First-principles data

PBEsol run on ZrTi3Si8 (space group Amm2), neutral Si vacancy (next to 2 Si, 4 Ti and 2 Zr), 36-atom cell finished: average outward breathing displacement of the defect's nearest neighbours = -0.059 angstrom, largest atomic shift in the host crystal = 0.466 angstrom
PBEsol run on GaAl2Sb3 (space group Cm), neutral Sb monovacancy (site 1 of 4), 36-atom host supercell finished: average outward breathing displacement of the defect's nearest neighbours = -0.313 angstrom, largest atomic shift in the host crystal = 0.821 angstrom
PBE+D3(BJ) run on tetragonal SnO, neutral O monovacancy, -0.75% biaxial strain in the (001) plane, 32-atom supercell finished: average outward breathing displacement of the defect's nearest neighbours = -0.048 angstrom, largest atomic shift in the host crystal = 0.054 angstrom
PBEsol run on ordered Mg0.6Zn0.4O (space group C2/m), neutral O monovacancy (next to 5 Mg and 1 Zn), 30-atom host supercell finished: average outward breathing displacement of the defect's nearest neighbours = -0.019 angstrom, largest atomic shift in the host crystal = 0.466 angstrom
rev-vdW-DF2 run on ordered W0.75Mo0.25SeTe (space group P3m1), neutral W monovacancy (next to 6 Se), 36-atom host supercell finished: average outward breathing displacement of the defect's nearest neighbours = 0.062 angstrom, largest atomic shift in the host crystal = 0.107 angstrom
PBE run on rock-salt CaTe (space group Fm-3m), neutral Ca monovacancy, 32-atom host supercell finished: average outward breathing displacement of the defect's nearest neighbours = 0.038 angstrom, largest atomic shift in the host crystal = 0.048 angstrom
r2SCAN run on NbMoN2 (space group P-6m2), neutral Nb monovacancy, 48-atom host supercell finished: average outward breathing displacement of the defect's nearest neighbours = 0.082 angstrom, largest atomic shift in the host crystal = 0.086 angstrom
PBEsol run on MoCrAlC (space group P63mc), neutral Cr monovacancy, 32-atom host supercell finished: average outward breathing displacement of the defect's nearest neighbours = -0.044 angstrom, largest atomic shift in the host crystal = 0.065 angstrom
PBE+D3(BJ) run on MgZnCl4 (space group P2/m), neutral Cl vacancy (next to 1 Mg and 2 Zn), 24-atom cell finished: average outward breathing displacement of the defect's nearest neighbours = -0.099 angstrom, largest atomic shift in the host crystal = 0.682 angstrom
PBE run on Hf3Ti2NbN6 (space group Pm), neutral Hf monovacancy (site 3 of 3), 24-atom host supercell finished: average outward breathing displacement of the defect's nearest neighbours = 0.072 angstrom, largest atomic shift in the host crystal = 0.122 angstrom
PBEsol run on ordered In0.5Al0.25Ga0.25As0.75Sb0.25 (space group Pm), neutral In-on-As antisite (next to 2 Al, 1 Ga and 1 In), 32-atom host supercell finished: average outward breathing displacement of the defect's nearest neighbours = 0.101 angstrom, largest atomic shift in the host crystal = 0.203 angstrom
PBEsol run on ordered Ta0.5Nb0.5Al3 (space group C2/m), neutral Nb-on-Al antisite (next to 8 Al, 3 Nb and 1 Ta), 24-atom host supercell finished: average outward breathing displacement of the defect's nearest neighbours = -0.005 angstrom, largest atomic shift in the host crystal = 0.052 angstrom
PBEsol run on ScZn12 (space group C2/m), neutral Zn monovacancy (14-fold site), 26-atom host supercell finished: average outward breathing displacement of the defect's nearest neighbours = -0.023 angstrom, largest atomic shift in the host crystal = 0.081 angstrom
PBEsol run on ZnSnN2 (space group R3m), neutral Sn-on-Zn antisite, 28-atom host supercell finished: average outward breathing displacement of the defect's nearest neighbours = 0.038 angstrom, largest atomic shift in the host crystal = 0.083 angstrom
PBEsol run on ordered Ge0.75Si0.25 (space group P3m1), neutral Si monovacancy (site 2 of 2), 32-atom host supercell finished: average outward breathing displacement of the defect's nearest neighbours = -0.222 angstrom, largest atomic shift in the host crystal = 0.561 angstrom
PBE run on Ba2TiO4 (space group I4/mmm), neutral Ba vacancy, 35-atom cell finished: average outward breathing displacement of the defect's nearest neighbours = 0.104 angstrom, largest atomic shift in the host crystal = 0.170 angstrom
PBEsol run on ordered In0.75Al0.25As0.25Sb0.75 (space group R3m), neutral As-on-Al antisite, 32-atom host supercell finished: average outward breathing displacement of the defect's nearest neighbours = 0.053 angstrom, largest atomic shift in the host crystal = 0.394 angstrom
PBE run on B1 LiF, neutral F monovacancy, 32-atom host supercell finished: average outward breathing displacement of the defect's nearest neighbours = 0.037 angstrom, largest atomic shift in the host crystal = 0.037 angstrom
r2SCAN run on Ca3GeO (space group Imma), neutral O monovacancy, 30-atom host supercell finished: average outward breathing displacement of the defect's nearest neighbours = 0.055 angstrom, largest atomic shift in the host crystal = 0.090 angstrom
PBE+D3(BJ) run on ordered W0.75Mo0.25SSe (space group P3m1), neutral Se monovacancy (site 2 of 4), 36-atom host supercell finished: average outward breathing displacement of the defect's nearest neighbours = -0.061 angstrom, largest atomic shift in the host crystal = 0.069 angstrom
PBE run on LaYTa2O8 (space group P2), neutral Ta monovacancy (site 2 of 2), 24-atom host supercell finished: average outward breathing displacement of the defect's nearest neighbours = 0.408 angstrom, largest atomic shift in the host crystal = 0.854 angstrom
r2SCAN run on KMgBi (space group P4/nmm), neutral Mg vacancy, 24-atom cell finished: average outward breathing displacement of the defect's nearest neighbours = -0.010 angstrom, largest atomic shift in the host crystal = 0.119 angstrom
PBEsol run on Ti2HfCN2 (space group I4mm), neutral Ti-on-Hf antisite, 30-atom host supercell finished: average outward breathing displacement of the defect's nearest neighbours = -0.034 angstrom, largest atomic shift in the host crystal = 0.042 angstrom
PBE run on ordered Sn0.25Ge0.75O2 (space group Cmmm), neutral O monovacancy (site 2 of 3), 24-atom host supercell finished: average outward breathing displacement of the defect's nearest neighbours = 0.013 angstrom, largest atomic shift in the host crystal = 0.163 angstrom
PBEsol run on GeSi4C (space group P3m1), neutral Si vacancy (next to 1 Ge and 3 Si), 24-atom cell finished: average outward breathing displacement of the defect's nearest neighbours = -0.421 angstrom, largest atomic shift in the host crystal = 0.440 angstrom
PBEsol run on naquite (FeSi), neutral Si-on-Fe antisite, 32-atom host supercell finished: average outward breathing displacement of the defect's nearest neighbours = 0.023 angstrom, largest atomic shift in the host crystal = 0.160 angstrom
PBE run on ScInAl2O6 (space group R3), neutral In monovacancy, 40-atom host supercell finished: average outward breathing displacement of the defect's nearest neighbours = 0.129 angstrom, largest atomic shift in the host crystal = 0.220 angstrom
PBEsol run on B1 HfN, neutral Hf monovacancy, 32-atom host supercell finished: average outward breathing displacement of the defect's nearest neighbours = 0.051 angstrom, largest atomic shift in the host crystal = 0.051 angstrom
PBE run on CdSnSeTe (space group R3m), neutral Sn-on-Se antisite, 28-atom host supercell finished: average outward breathing displacement of the defect's nearest neighbours = 0.045 angstrom, largest atomic shift in the host crystal = 0.140 angstrom
PBEsol run on Cs2SiAsP (space group Ima2), neutral P-on-As antisite, 30-atom cell finished: average outward breathing displacement of the defect's nearest neighbours = -0.022 angstrom, largest atomic shift in the host crystal = 0.069 angstrom
PBEsol run on Ni2In-type Zr2Al, neutral Al-on-Zr antisite (14-fold site), 36-atom host supercell finished: average outward breathing displacement of the defect's nearest neighbours = -0.003 angstrom, largest atomic shift in the host crystal = 0.154 angstrom
PBE run on Ag6SnSb (space group Pmm2), neutral Ag monovacancy (site 1 of 4), 32-atom host supercell finished: average outward breathing displacement of the defect's nearest neighbours = -0.036 angstrom, largest atomic shift in the host crystal = 0.084 angstrom